* GeH4 adsorbate on a clean wurtzite ZnO(10-10) slab, molecular adsorbate, areal density 0.75 nm⁻²: ωB97M-V//r²SCAN+rVV10 (remark: not checked against measurements; at best metastable, as a reacted form is lower in r2SCAN+rVV10) adsorption energy (negative if bound) -0.47 eV
* amorphous indium gallium zinc oxide with an atomic ratio of In:Ga:Zn = 4:1:1, In atom (with a share of the trapped electrons; neighbours O at 2.05, 2.19, 2.28 and 2.47 Å; nearest metal In at 2.89 Å; 5.79 Å from the defect) at interstitial H (charge -1; as a hydroxyl; nearest metals In at 2.6 Å, In at 2.7 Å, In at 2.8 Å, Zn at 3.2 Å and In at 3.2 Å): r2SCAN meta-GGA (remark: a learned potential made the glass; it may ionize in a larger cell; metals trap two of the electrons, and in HSE06 such forms are almost never as stable as charge +1) excess s-electron population in the atomic sphere over that of the same atom in the absence of the defect 0.16
* Si2N2O (Cmc21), Sc on Si's site, in its lowest form at each charge: HSE06 hybrid DFT (remark: the supercell may bias an open shell's anisotropy; not checked against measurements) biaxial strain coefficient of the formation energy, (001) plane, tensile strain positive, charge state q = 0 -197 meV/%, strain coefficient of the formation energy for uniaxial stress along [100], tension positive, charge state q = 0 -127 meV/%
* MoBr4 adsorbed on Mo(110) precovered with 10.7 Si per nm², 1.12 nm² cell: r²SCAN+rVV10//rev-vdW-DF2 (remark: the same calculation in rev-vdW-DF2 missed its lab check on clean surfaces; an adsorbed state may be short-lived; it may split as it lands; the clean surface was searched harder than the layer) adsorption energy difference from the bare surface (positive if weaker) 4.05 eV
* defect complex of an oxygen vacancy and an added hydrogen atom near the a-La2O3/a-SiO2 heterointerface, 0.3 Å from interface 1 on the amorphous SiO2 side: HSE06 hybrid DFT (remark: one site in one model; includes a wider rearrangement of the stack; its depth differs with its charge; not checked against measurements) H binding energy relative to interstitial H 3.5 Å into a-SiO2, positive if bound, E_F at the CBM of a-La2O3 0.25 eV
* wurtzite AlN (P63mc), Ge on Al's site next to Zn on Al's site, charge 0, atom: Zn with 4 N at 2.00 to 2.06 Å, part of the defect: PBEsol ΔSCF on r²SCAN geometries (remark: such values missed their lab check, which had only other elements) Zn 2p core-level binding energy shift relative to substitutional Zn on the Al site in charge state -1 0.55 eV
* a single Ir adatom at a B step (with a triangular microfacet) of fcc Co(111): RPBE (remark: the same calculation in r2SCAN+rVV10 missed its lab check on metal adatoms; the adatom is metastable, as it's lower once it enters or rearranges the surface) adatom adsorption energy at the lower step edge, referenced to the isolated atom (negative if bound) -5.771 eV
* Cu(111) (clean surface), surface Cu atom (bonded to 9 Cu, and to C of the adsorbate; level with the adsorbate-free surface's top heavy atom; one of 3 alike) beside the adsorbed product of the step Ni(CO)4 → Ni(CO)3* + CO*, at a coverage of 1.14/nm²: PBEsol ΔSCF on r²SCAN+rVV10 geometries (remark: its lab check passed, but had no case like this; the product may have lower forms) Cu 2p3/2 core-level binding energy relative to E_F (calibrated against one experimental peak) 933.02 eV, Cu 2p3/2 binding energy shift relative to the substrate peak 0.21 eV
* alpha-quartz SiO2(0001) bearing 9.7 geminal silanol groups per square nanometer, N atom (in C6H20AlN3; bonded to H, 2 C and Al; donating an H bond to O; N-C 1.48 Å, N-Al 1.99 Å) of reacted Al(NMe2)3 (turned into C6H20AlN3 (with H2 from the slab, on O)), at a coverage of 0.70/nm²: HSE06 ΔSCF on r²SCAN+rVV10 geometries (remark: its lab check passed, but had no case like this; other products may be lower) N 1s binding energy (referenced to the vacuum level of the adsorbate-free surface, calibrated to one measured line) 406.60 eV
* the reactant complex of the gas-phase ligand exchange NbI5 + Al(C2H5)3 → Nb(C2H5)I4 + Al(C2H5)2I, singlet: PBE0-D3(BJ)//ωB97X-D3(BJ) (remark: not checked against measurements) enthalpy minus the summed enthalpies of the isolated reactants, all at 298 K -46.7 kJ mol⁻¹
* adsorbed Nb monomer at a type-B step (triangular microfacet) on Ti(0001): transition-state theory on PBEsol (remark: the same calculation in r2SCAN+rVV10 missed its lab check on barriers; the adatom is metastable, as it's lower once it enters or rearranges the surface; the program warned about an electronic state; only a scale, as the barrier is under 3 kT) terrace site-to-site jump frequency per path at 25 °C 5.8e+11 s⁻¹, terrace site-to-site jump frequency per path at 100 °C 7.8e+11 s⁻¹, terrace site-to-site jump frequency per path at 250 °C 1.1e+12 s⁻¹, terrace site-to-site jump frequency per path at 400 °C 1.3e+12 s⁻¹
* [Pt(C6H5N3)(OH)4(H2O)] (solvent: water), octahedral, singlet, ligand bound by 1 ring N, protonated at ring N; ligand, in any protonation state: benzotriazole: ωB97M-V/SMD//B3LYP-D4 with no outer waters HOMO level -9.251 eV, energy of the lowest unoccupied molecular orbital (which may be diffuse) 0.171 eV, solvation energy ΔE_solv in implicit solvent -159.6 kJ mol⁻¹, dipole magnitude 10.07 D
* hydroxylated bixbyite Y2O3(111) substrate with 3.1 × 10¹⁴ bridging OH groups/cm², O atom (in CHO2; bonded to C, and to Y of the surface) of reacted HCOOH (split into CHO2 (on Y) and H (on O)), at a coverage of 0.52/nm²: HSE06 ΔSCF on r²SCAN+rVV10 geometries (remark: its lab check passed, but had no case like this; other products may be lower) O 1s binding energy (referenced to the vacuum level of the adsorbate-free surface, calibrated to one measured line) 536.24 eV, O 1s binding energy shift relative to the substrate peak 3.43 eV
* Ni3Si (Pm-3m), P at a vacancy trap on the Ni sublattice: RPBE on rescaled r²SCAN geometries (remark: not checked against measurements; the small cell strains the interstitial, raising its energy) log₁₀ c_v for 50% P trapping at 100 °C (c_v in vacancies per host atom) -47.3, log₁₀ c_v for 50% P trapping at 400 °C (c_v in vacancies per host atom) -26.5, log₁₀ c_v for 50% P trapping at 800 °C (c_v in vacancies per host atom) -16.8
* monoclinic As2Te3, Ti substitutional on As, 4i lattice site, nearest-neighbour shell of 6 Te atoms, mean separation 2.87 Å: HSE06 hybrid DFT closest titanium–tellurium distance, charge state +1 2.64 Å, titanium displacement from the lattice site in the +1 charge state 0.08 Å, closest titanium–tellurium distance, charge state 0 2.79 Å, titanium displacement from the lattice site in the 0 charge state 0.14 Å
* Si(001)-2×1 with H termination, neutral Ga atom on Si's site, 2.36 nm² surface cell: HSE06-D3(BJ)//r²SCAN+rVV10 (remark: a state is metallic, and so sensitive to the k-mesh; its electronic state is in doubt; its k-points omit Γ, so the gap may be too wide) calculated slab band gap including surface states, Ga in the second atomic layer 0.13 eV, slab HOMO vs. E_vac with gallium in the second atomic layer -5.37 eV, bottom of the unoccupied states of the slab with Ga in the second atomic layer, relative to the vacuum level -5.24 eV, calculated gap of the thin slab with its surface states (with Ga in the ninth atomic layer) 0.11 eV, highest occupied level of the slab (with Ga in the ninth atomic layer, relative to vacuum) -5.14 eV, lowest unoccupied level of the slab (with Ga in the ninth atomic layer, relative to vacuum) -5.03 eV
* TiO2 (P4_2/mnm), rutile structure, shear on the (010) plane in the [001] direction, remaining stresses relaxed to zero: r2SCAN meta-GGA (remark: this method missed its lab check; in r2SCAN an instability sets in before the peak) theoretical strength in shear τ_th (first local maximum of the Cauchy stress) 29.5 GPa, theoretical strength as a fraction of the shear modulus (τ_th/μ) 0.230
* ligand redistribution AlH(C2H5)(CH3)(g) + Zn(C2H5)2(g) → AlH(C2H5)2(g) + Zn(C2H5)(CH3)(g): CCSD(T)//ωB97X-D3(BJ) (remark: not checked against measurements) 298 K reaction enthalpy -0.3 kJ mol⁻¹
* hydroxylated (0001) surface of α-Al2O3 with a bridging OH density of 15.3 nm⁻², Si atom (in a molecule with no bond to the surface; bonded to 3 O and C) of intact adsorbed SiPh(OMe)3, at a coverage of 0.73/nm²: r²SCAN ΔSCF on r²SCAN+rVV10 geometries (remark: not checked against measurements) silicon 2p3/2 core-level binding-energy shift relative to Si bonded to 3 O and C in gaseous C6H5Si(OCH3)3 -0.16 eV, initial-state part of the Si 2p3/2 shift (relative to Si bonded to 3 O and C in gaseous SiPh(OMe)3) 0.56 eV, final-state (screening) part of the Si 2p3/2 shift (relative to Si bonded to 3 O and C in gaseous SiPh(OMe)3) -0.72 eV
* HfZrO4 (Pc), Zn substitutional on Hf, spin magnetic moments of 0 and 1 μB in charge states 0 and -1, respectively: HISS (remark: one charge is never the lowest (negative U); this method missed its lab check) acceptor ionization energy (0/−) 2.31 eV, trap depth E_c − E_t (0/−) 4.19 eV
* amorphous InGaO_x (In/Ga = 1/2), H atom (of a hydroxyl; nearest O at 0.998 and 1.75 Å; its O has Ga at 1.97 Å (which has 4 O), Ga at 1.98 Å (5 O), In at 2.42 Å (6 O)) at interstitial H (charge -1; as a hydroxyl; nearest metals Ga at 2.3 Å, Ga at 2.5 Å, Ga at 2.5 Å, Ga at 2.6 Å and In at 3.0 Å): LAK on r²SCAN geometries (remark: such values missed their lab check, which had only other elements; a learned potential made the glass; metals trap two of the electrons, and in HSE06 such forms are almost never as stable as charge +1; includes a lasting rearrangement of the glass) ²H NMR quadrupolar coupling parameter C_Q 0.196 MHz, η_Q 0.08
* amorphous indium gallium zinc oxide with an atomic ratio of In:Ga:Zn = 5:1:6, Zn atom (bonded to 4 O at 1.91 to 2.01 Å) (the higher in coupling of 2 such), pristine structure from quench run 7: LAK on r²SCAN geometries (remark: such values missed their lab check; a learned potential made the glass) C_Q(⁶⁷Zn) 21.5 MHz
* Ta4N5 (I4/m), Ge substitutional on Ta, chemical potentials bounded by the elemental phases or spontaneous vacancy formation, competing compounds not considered: r2SCAN meta-GGA (remark: not checked against measurements) solution energy of Ge under Ta-rich conditions, relative to bulk Ge 4.64 eV, solution energy of Ge under N-rich conditions, relative to bulk Ge 2.69 eV
* V_O–H complex near the m-HfO2(001)/a-SiO2 interface, 0.8 Å from interface 2, on the monoclinic HfO2 side: r2SCAN meta-GGA (remark: one site in one model; includes a wider rearrangement of the stack; not checked against measurements) energy required to remove the H atom to a free neutral atom at fixed defect charge -1 3.47 eV, binding energy (positive if bound) relative to a free H atom (Fermi level at the CBM of monoclinic HfO2) 3.47 eV
* single Co adatom on Cu(1 ML, pseudomorphic)/Ir(111): r²SCAN+rVV10 (remark: this method missed its lab check on metal adatoms; the added element's arrangement is assumed) E_ads (vs. isolated atom, negative = bound) -3.439 eV
* InGaZnO4 (R3m) with Br on 2.78% of the O sites (1.4×10²¹ cm⁻³), crystal with Ga and Zn in separate layers, periodic array of neutral dopants, site beside 1 Ga and 3 Zn, at the undoped r2SCAN lattice, site symmetry m, no spin-orbit coupling: r2SCAN meta-GGA (remark: the same calculation in HSE06 missed its lab check) calculated change in E_g on adding as many electrons to the undoped host in jellium -0.002 eV, increase in the absorption threshold energy on adding the same number of electrons to the undoped host in jellium 1.355 eV, optical mass m_opt with the donors replaced by host atoms and jellium at the same free-electron count 0.465 mₑ, bare free-carrier plasmon energy of the impurity-free host with the same number of added electrons in jellium 2.01 eV
* gaseous AsCl2(NEt2), name: dichloro(diethylamino)arsine: binary-encounter-Bethe (BEB) theory on G0W0 levels//ωB97X-D3(BJ) (remark: not checked against measurements) Maxwellian EII rate coefficient at kT_e = 2 eV 5.7e-16 m³/s, Maxwellian EII rate coefficient at kT_e = 3 eV 4.9e-15 m³/s, Maxwellian EII rate coefficient at kT_e = 5 eV 3.3e-14 m³/s, Maxwellian EII rate coefficient at kT_e = 10 eV 1.7e-13 m³/s
* splitting of the silicon model compound Si(SiH3)F2-SiH3 at the Si-Si bond by the OH⁻ anion in water, 6 additional explicit water molecules, 1 M etchant, associative mechanism: ωB97M-V/SMD//B3LYP-D4 (remark: this method missed its lab check; the vibrations don't confirm a saddle) ΔE‡_elec (separated reactants → TS2, Si–Si bond rupture) -78.2 kJ mol⁻¹
* P diffusion in fcc Rh (bulk): r2SCAN meta-GGA (remark: this method missed its lab check) diffusion activation energy Q, including any defect formation 2.07 eV
* vacancy-compensated Y-doped Pca2₁ HfO2, Y on 12.5% of cation sites and vacancies on 3.12% of O sites, (111) film biaxially strained by -2%, one Hf28Y4O62 SQS, P reversal in 32 f.u., lowest path found, path unconstrained: HSE06 on r²SCAN+rVV10 geometries calculated energy gap (at the transition state) 4.95 eV
* reaction Cu(P(CH3)3)(Cp)* → Cu(Cp)* + P(CH3)3* on Al-terminated θ-CuAl2(001) precovered with 6.0 C2H5 per nm², 1.83 nm² surface supercell: harmonic transition-state theory on r²SCAN+rVV10//rev-vdW-DF2 (remark: the same calculation in rev-vdW-DF2 missed its lab check on clean surfaces' barriers; the surface itself rearranges; it may split as it lands; the layer rearranges into a higher form than its reference, and a lower one may exist; the search may have missed a lower arrangement of the layer; getting through the layer probably has a higher barrier; may be too fast, as any rise to the separated fragments isn't counted) log10 k_fwd (s⁻¹) at 200 °C -6.0, log10 k_fwd (s⁻¹) at 300 °C -3.0, log10 k_fwd (s⁻¹) at 400 °C -0.8
* monoclinic Ga2O3, Tc substitutional on Ga, charge +1, spin 3/2, on the Ga site with 6 O at a mean 2.00 Å, about Cs symmetry, nucleus: Ga with 6 O at 1.92 to 2.13 Å, 3.1 Å from the atom with the most spin, mean of 2 alike: HSE06 hybrid DFT C_Q(⁶⁹Ga) 11.6 MHz, quadrupolar asymmetry parameter η_Q 0.44, local spin population from Voronoi analysis 0.008 electrons, atomic s spin population ρ_s (PAW sphere) 0.006 electrons, spin-up minus spin-down p occupation in the atom's PAW sphere 0.003 electrons, d contribution to the site's PAW-sphere spin magnetisation 0.001 electrons